ZnAl₂Te₄ (zinc aluminum telluride) [Fd-3m, no. 227] | DFT (r2SCAN) | mean lattice thermal conductivity at 300 K 4.808 W/(m K) | mean lattice thermal conductivity at 300 K with a single isotope of each element 4.883 W/(m K)
Lu2PbI2 [R-3m], -2.25% biaxial strain in the (0001) plane | HSE06+D3(BJ) | volume 31.4 Å³/atom
CCsFO₃Sr [P-6m2, no. 187] | DFT-PBEsol | bulk modulus 48 GPa
AsIrTe [P2₁3, no. 198] | DFT (r2SCAN) | calculated band gap 1.08 eV
AgAuZn₂Zr₂ [P-6m2, no. 187], at 5 GPa | DFT (LDA) | density of states within about 0.2 eV of the Fermi level 0.540 states/eV per atom
GaAl4As3N2 [R3m] | DFT-PBEsol | elastic Debye temperature 379.4 K
zincblende cadmium(II) telluride [F-43m, no. 216], uniaxial [110] strain of +4.5%, laterally clamped | RS-DDH | calculated band gap 1.23 eV; vs experimental value: unstrained CdTe (F-43m): band gap 1.5 eV (bulk)
AgTi₅ [P-6m2, no. 187] | DFT (r2SCAN) | density 5.565 g/cm³ | mean distance to the nearest neighbour 2.832 Å | lattice constant a 2.923 Å | lattice constant c 14.01 Å | mean distance from the Ag site to its 12 nearest neighbours 2.935 Å
CsErS2 [R-3m], +2.4% biaxial strain in the (0001) plane | DFT-PBEsol | net moment 0.75 μB/atom
Ti2Ru3Al [Cmmm] | DFT (r2SCAN) | density of states within about 0.2 eV of the Fermi level 0.459 states/eV per atom | Drude plasma energy (mean over directions) 4.427 eV | resistivity times mean free path, ρλ (mean over directions) 12.72 10⁻¹⁶ Ω m²
BaMgCu2 [R-3m] | DFT-PBEsol | lowest optical phonon at the zone centre (negative if imaginary) 62.90 cm⁻¹
Al₂Ru [I4/mmm, no. 139], uniaxial strain ε = -0.75% along [110] | DFT-PBEsol | lowest optical phonon at the zone centre (negative if imaginary) 252.6 cm⁻¹